| formula | space group | theory | remark | result |
|---|---|---|---|---|
| Co₇Ti₂ | Fmmm, orthorhombic | r2SCAN meta-GGA | - | average Bader volume of Ti 9.8 Å^3; average Bader volume of Co 12.6 Å^3 |
| CoFe₄Ga₂ | R3̄m, rhombohedral | r2SCAN meta-GGA | - | DOS(E_F) 0.61 per eV per atom |
| SrCu6Si4 | P-6m2 | r2SCAN meta-GGA | - | CIE L* 82; a* value 2; b* 6; metric chroma C*_ab 7 |
| Br₂Mg₃O₆Te₂ | C2/m, monoclinic | r²SCAN+rVV10 shifted to the HSE06 gap | - | refractive index (589 nm, 35° from c) 1.84; index of refraction at 13° to the a-axis for a wavelength of 589 nm 1.94; refractive index along the b axis at 589 nm 1.98 |
| hexagonal GaMnNi | - | r2SCAN meta-GGA | - | ⟨q_Bader⟩(Mn) 0.62 e; ⟨q_Bader⟩(Ni) -0.57 e; ⟨q_Bader⟩(Ga) -0.05 e |
| Cd5(BO3)3F | Cm | r2SCAN meta-GGA | - | m_e* at 16° from the (100) plane normal 0.37 m_e; electron effective mass along b 0.40 m_e; m_e* at 16° from c 0.42 m_e |
| Sr2BiPtO6 | C2/m | r2SCAN meta-GGA | - | mean Pt spin magnetic moment including the spin polarization it induces 1 μB |
| Ag₂F₇Zr | C2/c, monoclinic | r2SCAN meta-GGA | elastically unstable | elastic constant C46 3.7 GPa |
| FeGe₄P₄ | P1, triclinic | r2SCAN meta-GGA | - | energy above the convex hull 72 meV atom⁻¹; atomisation energy per atom 3.87 eV atom⁻¹; D_calc 5.01 g/cm^3 |
| NiSnCl6 | P-31c | r²SCAN+U+rVV10 | - | electron density-of-states effective mass 1.5 m_e; electron effective density of states (Nc) at 300 K 4.8e+19 cm^-3; energy separation to the next conduction band of the same spin 0.14 eV; hole mass 7.7 m_e; valence-band density-of-states effective mass 14 m_e; valence band effective density of states N_v at 300 K 1.3e+21 cm^-3 |
| BGd₃O₃S₃ | P1̄, triclinic | r2SCAN meta-GGA | - | ⟨q_Bader⟩(Gd) 2.05 e; ⟨q_Bader⟩(B) 2.40 e; ⟨q_Bader⟩(O) -1.55 e; ⟨q_Bader⟩(S) -1.30 e |
| AgCl₅PuRb | C2/c, monoclinic | r²SCAN+rVV10 shifted to the HSE06 gap | - | static refractive index n(0) 1.68; ion-clamped dielectric constant 2.84; n at 589 nm 1.71; optical anisotropy Δn in the long-wavelength limit 0.021; double refraction for 589 nm light 0.022; Abbe no. 40 |
| As₂CuLi₂ | C2/m, monoclinic | r2SCAN meta-GGA | - | distance between the nearest copper and arsenic atoms 2.40 Å; distance between the nearest lithium and arsenic atoms 2.67 Å |
| AlGaMn₂Rh₂Ti₂ | P4̄m2, tetragonal | r2SCAN meta-GGA | - | 4s-projected electron count per Ga site in the occupied bands 1.2; occupied Ga 4s band centre relative to the VBM -7.59 eV; 4p-projected electron count per Ga site in the occupied bands 2.8; occupied Ga 4p band centre relative to the VBM -3.43 eV; 3p-projected electron count per Al site in the occupied bands 2.7; occupied Al 3p band centre relative to the VBM -3.33 eV |
| GeIn₂Sr₈ | C2/m, monoclinic | r2SCAN meta-GGA | - | logarithmic derivative of the magnetic moment with respect to volume 0.76; hydrostatic bulk modulus 19.9 GPa |
| BiCaCl₆Fr | P312, trigonal | r²SCAN+rVV10 | - | absolute value of the nuclear quadrupole coupling constant of chlorine 16.0 MHz; highest nuclear quadrupole resonance frequency of chlorine 8.22 MHz |
| Ga₃Pd₂Y | P6/mmm, hexagonal | r2SCAN meta-GGA | - | bulk modulus B_0 124 GPa |
| Au₂CuMg | P4/mmm, tetragonal | r2SCAN meta-GGA | - | ΔH_f -0.3 eV atom⁻¹ |
| Ca₂CdPd₂ | Immm, orthorhombic | r2SCAN meta-GGA | - | cell volume per atom 23 Å^3/atom |
| CaLaPtRh | Amm2, orthorhombic | r2SCAN meta-GGA | - | ⟨q_Bader⟩(Ca) 1.35 e; ⟨q_Bader⟩(La) 1.37 e; ⟨q_Bader⟩(Rh) -1.26 e; ⟨q_Bader⟩(Pt) -1.46 e |
| Ba2Cu2As3 | Cmcm | r²SCAN+rVV10 | - | resistivity–mean free path product along the worst axis 261 ×10⁻¹⁶ Ω m² |
| AgBiF₆Zn | P3̄1c, trigonal | r²SCAN shifted to the HSE06 gap | - | E_onset (direct absorption, α = 1/μm) 5.03 eV; calculated offset of the absorption onset above the band gap 0.44 eV; E_onset (direct absorption, α = 10/μm) 5.47 eV; direct contribution to the absorption coefficient at 589 nm 0.00 per μm; ideal solar cell efficiency for a 0.5 μm thick absorber with direct absorption only 0.0 % |
| C₁₅H₁₀F₃NO₂ | P2₁, monoclinic | r²SCAN+rVV10 | - | V_zz(N) -10.9 ×10²¹ V/m²; asymmetry parameter of the electric field gradient at N 0.76; absolute value of the nuclear quadrupole coupling constant of nitrogen 5.40 MHz; highest nuclear quadrupole resonance frequency of nitrogen 5.07 MHz |
| Au₂GaIn₂ | P2₁/m, monoclinic | r2SCAN meta-GGA | - | cell volume per atom 23 Å^3/atom |